BEEF-vdW predicts that nickel incorporated on the palladium sublattice (NiPd) in Pd₃In₇ (space group Im-3m) (1 in 12) has a D(E) averaged from about 0.4 eV below to about 0.4 eV above EF of 0.241 states/eV per atom.
r2SCAN meta-GGA predicts that a neutral calcium-on-barium antisite defect (CaBa) (site 1 of 5) in Ba₅Ca (space group Amm2) (36-atom cell) has a D(E) averaged from about 0.4 eV below to about 0.4 eV above EF of 1.625 states/eV per atom.
r2SCAN+SOC gives a neutral Al-on-Au antisite (8-fold site) in YAu2Al4Si (space group P4/nmm) (32-atom cell) a D(E) averaged from about 0.4 eV below to about 0.4 eV above EF of 0.230 states/eV per atom.
PBEsol+SOC gives MnCo₂Sn (space group Fm-3m) a D(E) averaged from about 0.4 eV below to about 0.4 eV above EF of 0.443 states/eV per atom, a largest local magnetic moment (spin contribution) of 3.129 μ_B and a max. abs. orbital moment on a single atom of 0.034 μ_B. As measured, it has an ordered moment of 4 μB (L2_1, for Mn).
r2SCAN+SOC gives bismuth incorporated on the tin sublattice (BiSn) in Sc₄RuRh₂Sn (space group R-3m) (1 in 4) a D(E) averaged from about 0.4 eV below to about 0.4 eV above EF of 0.460 states/eV per atom.
DFT (PBEsol) gives tantalum incorporated on the scandium sublattice (TaSc) in Sc₂WRh₉ (space group P4/mmm) (1 in 8) a D(E) averaged from about 0.4 eV below to about 0.4 eV above EF of 0.847 states/eV per atom.
DFT (PBEsol) predicts that a neutral Ir vacancy (site 1 of 3) in La2Ir4CuGa3 (space group P-4m2) (30-atom cell) has a D(E) averaged from about 0.4 eV below to about 0.4 eV above EF of 0.505 states/eV per atom.
r2SCAN+rVV10 predicts that Pt₅S₃Se₆Te (space group P3m1) has a D(E) averaged from about 0.4 eV below to about 0.4 eV above EF of 0.240 states/eV per atom.
HSE06 hybrid DFT predicts that neutral interstitial hydrogen (Hᵢ) in V₆IrAl (space group Pm-3) (32-atom cell) has a D(E) averaged from about 0.4 eV below to about 0.4 eV above EF of 0.614 states/eV per atom.
optB86b-vdW predicts that ScPt5Si (space group P4/mmm) has a D(E) averaged from about 0.4 eV below to about 0.4 eV above EF of 0.349 states/eV per atom.
HSE06 hybrid DFT gives Ni substituting for Rh in Mg2NbRh4In (space group P4/mmm) (1 in 16) a D(E) averaged from about 0.4 eV below to about 0.4 eV above EF of 0.269 states/eV per atom.
HSE06 hybrid DFT predicts that Pd₇Cu (space group Fm-3m) has a D(E) averaged from about 0.4 eV below to about 0.4 eV above EF of 0.960 states/eV per atom.
r2SCAN meta-GGA gives W substituting for Nb in NbO (space group Pm-3m) (16.7% W) a D(E) averaged from about 0.4 eV below to about 0.4 eV above EF of 0.456 states/eV per atom.
HSE06 hybrid DFT gives Au7AgIn2Sn2 (space group C2/m) a D(E) averaged from about 0.4 eV below to about 0.4 eV above EF of 0.298 states/eV per atom.
HSE06 hybrid DFT predicts that a neutral zirconium interstitial (Zrᵢ) in ScZr₄N (space group P-1) (36-atom cell) has a D(E) averaged from about 0.4 eV below to about 0.4 eV above EF of 0.582 states/eV per atom.
DFT (PBEsol) gives PaRu₂In (space group I4/mmm) (under -0.8% of biaxial strain in the (001) plane) (remark: doubtful: the average over energy may be far from the value at the Fermi level itself, and can even change the other way) a D(E) averaged from about 0.4 eV below to about 0.4 eV above EF of 1.006 states/eV per atom.